When intermetallic In$_{2}$Al$_{5}$ (C2/m) (+1% biaxial strain in the (100) plane) is calculated with PET-OMAD-S (machine-learned potential), the volume is 19.5 Å³/atom. We ran DFT (PBEsol) on ordered AlP$_{0.25}$As$_{0.75}$ (Pmm2) (+3% biaxial strain in the (001) plane) and found that its lowest q = 0 optical phonon frequency ν$_{opt}$ (minus sign if imaginary) is 89.45 cm^-1. When Zr2HfSiO8 (Cmmm) (on the lattice of Zr2TiSiO8) is calculated with DFT (PBE), the average electron effective mass is 0.85 m_e. We ran SCAN on Ru5Co3Al8 (Pmmm) and found that its volume is 12.4 Å³/atom. When the iron cobalt nitride Fe$_{2}$Co$_{2}$N (P4/mmm) (at 7.5 GPa) is calculated with SevenNet-l3i5 (machine-learned potential), the volume is 9.7 Å³/atom. When Ca2HfNbO6 (P4/mmm) is calculated with DFT (PBE), the N(E) within ~0.2 eV of E$_{F}$ is 0.241 states/eV per atom. When ordered Sn$_{0.25}$Ge$_{0.25}$Si$_{0.5}$O$_{2}$ (P1) (+1.2% biaxial strain in the (001) plane) is calculated with DFT (PBEsol), the longest O–X distance (X = first-shell neighbor) is 1.962 Å and the out-of-plane strain ε$_{⊥}$ for the (001) orientation is -0.227 %. We ran DFT (PBE) on GaAlN2 (P3m1) (-0.8% biaxial strain in the (11-20) plane) and found that its strain energy per atom is 1.726 meV per atom and its ⟨σ$_{∥}$⟩ (tension positive) is -3.048 GPa. When ordered Ga$_{1.5}$Al$_{0.5}$O$_{3}$ (R3) (-1% biaxial strain in the (0001) plane) is calculated with GFN1-xTB (tight binding), the volume is 10.2 Å³/atom. When LiBiSCl$_{2}$ (Cmcm) is calculated with HSE06 hybrid DFT, the theoretical electronic band gap is 3.17 eV. When Ba2MgCl4I2 (I4/mmm) (at 2 GPa) is calculated with DFT (PBEsol), the directionally averaged hole effective mass (harmonic mean) is 1.103 m_e. When Cs$_{2}$SnClI$_{5}$ (I4mm) (at 1 GPa) is calculated with r2SCANh, the theoretical electronic band gap is 0.93 eV.